Computed values

Task: estimate the HSE result for interstitial Zr in cubic BaZrO3 in Pm-3m (remark: further charges may be stable).
Answer: (1-/0) thermodynamic transition level above the valence band edge 4.38 eV and (1-/0) thermodynamic transition level below the conduction band edge 0.31 eV

Task: estimate the HSE result for a Nd dopant on a Cd site (Nd(Cd)) in ordered CdGeAs₁.₅P₀.₅ in C2 (remark: 4f levels left out).
Answer: (0/1+) thermodynamic transition level above the valence band edge 0.82 eV and (0/1+) thermodynamic transition level below the conduction band edge 0.00 eV

Q: What does PBE0 give for a complex of a F dopant on an O site and a Hf vacancy (F(O)–V(Hf)) in zircon-type hafnium silicate?
A: The (3-/1-) thermodynamic transition level above the valence band edge is 2.31 eV.

Task: estimate the DD-RSH-CAM result for an O vacancy (V(O)) in ZrO₂ (zirconium dioxide) in Pca2₁ (position 4a, x/a = 0.13, y/b = 0.43, z/c = 0.36) (remark: further charges may be stable).
Answer: (1+/2+) thermodynamic transition level above the valence band edge 4.30 eV, (1+/2+) thermodynamic transition level below the conduction band edge 2.14 eV, (0/1+) thermodynamic transition level above the valence band edge 4.74 eV, (0/1+) thermodynamic transition level below the conduction band edge 1.71 eV, (2-/0) thermodynamic transition level above the valence band edge 5.67 eV and (2-/0) thermodynamic transition level below the conduction band edge 0.78 eV